Simulation summary

| formula | symmetry | case | functional | remark | energy of formation [eV] |
|---|---|---|---|---|---|
| Ir5Ge7 | I4mm | neutral Ir-on-Ge antisite (site 3 of 3), 36-atom cell, Ge-rich | DFT-PBEsol | - | 2.50 |
| NiCu3 | C2/m | neutral Cu vacancy (site 3 of 3), 32-atom cell, Cu-rich | DFT-HSE06 | doubtful: it includes the strain energy of another functional's geometry | 1.25 |